Computed values

crystal & space group & system & method & remark & transverse orbital magnetoresistance Δρ/ρ at Bλ = 100 T nm (averaged over three axes) [%] & transverse orbital magnetoresistance Δρ/ρ at Bλ = 1000 T nm (averaged over three axes) [%] & orbital magnetoresistance with field parallel to current (average of three axes, B times mean free path = 100 T nm) [%] & orbital magnetoresistance with field parallel to current (average of three axes, B times mean free path = 1000 T nm) [%] \\
\hline
A15 Nb3Al & Pm-3n & r2SCAN structure & LAK + Boltzmann transport with a constant mean free path & not checked against measurements; the lattice has imaginary phonons at 295 K in one or more functionals & 3.9 & 75 & 1.5 & 17 \\
RhTiSi & Pnma & r2SCAN-optimized geometry with lattice parameters b < a < c & r2SCAN+SOC + Boltzmann transport with a constant mean free path & not checked against measurements & 1.8 & 43 & 0.63 & 14 \\
InPt$_2$Y & P6$_3$/mmc & relaxed using the r2SCAN functional & LAK + Boltzmann transport with a constant mean free path & not checked against measurements & 1.2 & 35 & 0.61 & 15 \\
LaOs2 & P63/mmc & r2SCAN structure & HSE06 + Boltzmann transport with a constant mean free path & not checked against measurements & 2.9 & 61 & 1.0 & 13 \\
Sn$_2$Cu$_2$Ca & C2/m & r2SCAN-relaxed structure, b < c < a & HSE06 + Boltzmann transport with a constant mean free path & not checked against measurements & 1.2 & 33 & 0.49 & 14 \\
IrO2 & P42/mnm & r2SCAN structure & LAK + Boltzmann transport with a constant mean free path & not checked against measurements & 0.23 & 11 & 0.10 & 6.0 \\
Nb3Al2N & P4132 & r2SCAN structure & HSE06 + Boltzmann transport with a constant mean free path & not checked against measurements & 6.8 & 160 & 3.1 & 38 \\
MoGe$_2$ & Pnma & r2SCAN-optimized geometry with lattice parameters b < a < c & HSE06 + Boltzmann transport with a constant mean free path & not checked against measurements; its Fermi surface is small, so slight doping could change this greatly & 4.5 & 150 & 1.7 & 16 \\
PdLi$_2$H$_2$ & I4/mmm & relaxed using the r2SCAN functional & LAK + Boltzmann transport with a constant mean free path & not checked against measurements & 0.90 & 46 & 1.2 & 57 \\
In$_4$K & I4/mmm & relaxed using the r2SCAN functional & PBEsol + Boltzmann transport with a constant mean free path & not checked against measurements & 3.7 & 88 & 1.4 & 19 \\
YCBr & C2/m & r2SCAN-optimized geometry with lattice parameters b < a < c & HSE06 + Boltzmann transport with a constant mean free path & not checked against measurements; without dispersion, so weakly bound layers or chains may lie too far apart & 0.77 & 40 & 0.48 & 18 \\
Hf6NiSb2 & P-62m & r2SCAN structure & HSE06 + Boltzmann transport with a constant mean free path & not checked against measurements & 1.1 & 42 & 0.48 & 21 \\
LiIrB & Fddd & r2SCAN structure, axes a < b < c & r2SCAN+SOC + Boltzmann transport with a constant mean free path & not checked against measurements & 1.1 & 47 & 0.28 & 6.0 \\
Ca5Ag3 & I4/mcm & r2SCAN structure & PBEsol + Boltzmann transport with a constant mean free path & not checked against measurements & 7.7 & 130 & 4.7 & 50 \\
ScGe$_2$ & Cmcm & geometry optimized at the r²SCAN level, axis convention c < a < b & r2SCAN+SOC + Boltzmann transport with a constant mean free path & not checked against measurements & 1.7 & 39 & 0.79 & 17 \\
CuSe & Cmcm & r2SCAN-relaxed structure, a < b < c & r2SCAN+SOC + Boltzmann transport with a constant mean free path & not checked against measurements & 2.8 & 84 & 0.52 & 6.8 \\
Y3Os8B6 & Fmmm & r2SCAN structure, axes a < b < c & LAK + Boltzmann transport with a constant mean free path & not checked against measurements & 3.8 & 79 & 1.8 & 27 \\
Be$_5$Hf & P6/mmm & relaxed using the r2SCAN functional & r2SCAN+SOC + Boltzmann transport with a constant mean free path & not checked against measurements & 1.5 & 68 & 0.33 & 5.9 \\
V$_2$GeC & P6$_3$/mmc & relaxed using the r2SCAN functional & r2SCAN+SOC + Boltzmann transport with a constant mean free path & not checked against measurements & 1.5 & 42 & 0.20 & 5.2 \\
NiLaSi$_2$ & Cmcm & geometry optimized at the r²SCAN level, axis convention c < a < b & PBEsol + Boltzmann transport with a constant mean free path & not checked against measurements & 2.1 & 46 & 0.94 & 17 \\
HgPd$_5$P & P4/mmm & relaxed using the r2SCAN functional & r2SCAN+SOC + Boltzmann transport with a constant mean free path & not checked against measurements & 1.3 & 42 & 0.64 & 18 \\
TaInSe$_2$ & P$\bar{6}$m2 & relaxed using the r2SCAN functional & PBEsol + Boltzmann transport with a constant mean free path & not checked against measurements; the lattice has imaginary phonons at 295 K in one or more functionals & 1.1 & 35 & 0.39 & 7.7 \\
eta-Sn$_4$Au & Ccce & geometry optimized at the r²SCAN level, axis convention c < a < b & r2SCAN+SOC + Boltzmann transport with a constant mean free path & not checked against measurements & 4.3 & 86 & 1.9 & 30 \\
LuPdSn & P-62m & r2SCAN structure & HSE06 + Boltzmann transport with a constant mean free path & not checked against measurements & 1.3 & 35 & 0.65 & 15 \\
1T'-MoTe$_2$ & - & r2SCAN-optimized geometry with lattice parameters b < a < c & LAK + Boltzmann transport with a constant mean free path & not checked against measurements; without dispersion, so weakly bound layers or chains may lie too far apart; its Fermi surface is small, so slight doping could change this greatly & 5.2 & 150 & 0.96 & 11 \\
KZrS2 & R-3m & r2SCAN structure & LAK + Boltzmann transport with a constant mean free path & not checked against measurements; the lattice has imaginary phonons at 295 K in one or more functionals & 0.28 & 19 & 0.088 & 6.4 \\
Hf$_3$Te$_2$ & I4/mmm & relaxed using the r2SCAN functional & LAK + Boltzmann transport with a constant mean free path & not checked against measurements; without dispersion, so weakly bound layers or chains may lie too far apart & 0.96 & 38 & 0.29 & 13 \\
SnLuLi & P6$_3$mc & relaxed using the r2SCAN functional & PBEsol + Boltzmann transport with a constant mean free path & not checked against measurements & 11 & 250 & 5.1 & 53 \\
In$_2$Au$_4$Rb & I4/mcm & relaxed using the r2SCAN functional & HSE06 + Boltzmann transport with a constant mean free path & not checked against measurements & 9.0 & 160 & 5.5 & 62 \\
PdMg$_2$Sr & Cmcm & structure optimized with r2SCAN, axes chosen so that b > c > a & HSE06 + Boltzmann transport with a constant mean free path & not checked against measurements & 3.6 & 71 & 1.3 & 21 \\
Ti$_3$O & P$\bar{3}$1c & relaxed using the r2SCAN functional & LAK + Boltzmann transport with a constant mean free path & not checked against measurements & 1.7 & 45 & 0.73 & 15 \\
In$_9$Ni$_2$K & P6/mmm & relaxed using the r2SCAN functional & PBEsol + Boltzmann transport with a constant mean free path & not checked against measurements & 3.2 & 70 & 1.3 & 21 \\